Compound & Symmetry & Theory & Average distance from the Pr site to its 4 nearest neighbors [Å] \\
\hline
ZrPr$_2$O$_2$ & I4/mmm & PBEsol & 2.277 \\